Simulation summary

Within TM, Pb2Hg3SnS6 in P3m1 is found to have a formation energy of -0.33 eV atom⁻¹. orthorhombic Cd2Mg2Se5Zn in Imm2 was studied in r2SCAN0, where its reflectance at 589 nm equals 14.60 %, its n(589 nm) equals 2.237, its optical constant k at λ = 589 nm equals 0.000, its n(193 nm) equals 2.680 and its optical constant k at λ = 193 nm equals 0.901. Ca2SnO4 in I4/mmm was studied in SevenNet-l3i5 (machine-learned potential), where its formation energy equals -2.34 eV atom⁻¹. Within DFT-HSE06, trigonal Cd2MgS6Zn3 in P3m1 (under biaxial strain of +2% in the (11-20) plane, other dimensions fixed) is found to have a calculated direct band gap of 2.409 eV, a hole effective mass mh* harmonically averaged over directions of 0.633 m_0, an E_strain of 7.577 meV per atom and an average in-plane stress (tensile positive) of 3.073 GPa. tetragonal BiCu2MnSe4 in I-42m was studied in MACE-MPA-0 (machine-learned potential), where its minimum optical phonon frequency ω_min at the Γ point (imaginary modes negative) equals 40.40 1/cm. Within DFT-PBEsol, tetragonal Fe8V in I4/mmm (-0.75% isotropic strain within the (001) plane) (remark: doubtful) is found to have a calculated Eg of 0.00 eV. orthorhombic GaMgPd4Zn2 in Cmmm was studied in DFT-PBEsol, where its V/N equals 14.2 Å^3/atom. tetragonal Co4Ga3Pb in P4/mmm was studied in DFT-r2SCAN, where its total magnetic moment per atom equals 0.31 Bohr magnetons per atom. monoclinic GeLi2SnTe4 in Cm was studied in DFT (LDA), where its V/N equals 27.8 Å^3/atom. Within r2SCAN+rVV10, hexagonal AlC2Cr2Ta in P63/mmc is found to have a formation energy of -0.36 eV atom⁻¹. Within PET-OMat-S (machine-learned potential), hexagonal CoRuTa in P63/mmc is found to have a formation energy of -0.27 eV atom⁻¹. Within r2SCAN+SOC, Pb7Bi2 in P-31m (-1.6% biaxial strain in the (0001) plane) is found to have a V/N of 31.2 Å^3/atom. Within HSEsol, monoclinic cobalt phosphoselenide (CoPSe) in P21/c (at 6 GPa) is found to have a calculated direct band gap of 1.521 eV. Within rev-vdW-DF2, VTe2 in R3m (at 0.5 GPa) is found to have a total magnetic moment per atom of 0.27 Bohr magnetons per atom. Within DFT-PBEsol, TiPt4Cu in F-43m is found to have an isotropic aggregate VS of 2.376 km/s and a Debye temperature ΘD from the average sound velocity of 314.8 K. Within DFT-PBEsol, trigonal AgF6Ru in P-31c is found to have an effective mass of electrons of 2.97 m_0. trigonal In3Ni4SbSn2 in P3m1 was studied in r2SCAN-L, where its density of states N(E) averaged over approximately EF ± 0.2 eV equals 0.391 states/eV per atom. tetragonal C8CoRu3Sc4 in I-42m (at 3 GPa) was studied in DFT-r2SCAN, where its density of states N(E) averaged over approximately EF ± 0.4 eV equals 0.414 states/eV per atom. Within DFT (LDA), HfTe in P63/mmc (remark: doubtful) is found to have an average vF of 3.782 10⁵ m/s. Within DFT-r2SCAN, tetragonal Mo5Ni4 in I4/mmm (uniaxial [110] strain of -2%) is found to have a density of states N(E) averaged over approximately EF ± 0.2 eV of 0.834 states/eV per atom, an E_strain of 2.404 meV per atom and a σ_uniaxial (tensile > 0) of -2.887 GPa. monoclinic AlGaInSb3 in Pm was studied in DFT-PBEsol, where its density of states N(E) averaged over approximately EF ± 0.4 eV equals 0.473 states/eV per atom and its ΔE relative to the I4mm configuration equals -0.778 meV per atom. tetragonal CrF6Hf in I4/mmm was studied in DFT (LDA), where its total magnetic moment per atom equals 0.50 Bohr magnetons per atom. monoclinic BrNaO2 in C2/c was studied in DFT-PBEsol, where its mean distance between the bromine site and the 2 closest atoms equals 1.747 angstrom. tetragonal MnSbSr in P4/nmm (at 4.5 GPa) was studied in PBEsol+SOC, where its total magnetic moment per atom equals 1.24 Bohr magnetons per atom.